With HSE, we obtain for interstitial Ni in monoclinic HfO2 [P21/c] (charge -1, spin 1/2, about C1 symmetry, nucleus: Hf with 7 O at 2.10 to 2.29 Å and 1 Ni at 2.61 Å, 2.61 Å from the atom with the most spin) (remark: hardly checked against measurements for such a metal; this charge is never the stable one; the orbital term is left out, and may be large; the isotropic part lacks core polarization) a principal ¹⁷⁷Hf hyperfine value (smallest in size) of -16.1 MHz, a principal ¹⁷⁷Hf hyperfine value (middle in size) of -17.6 MHz and a principal ¹⁷⁷Hf hyperfine value (largest in size) of -18.8 MHz.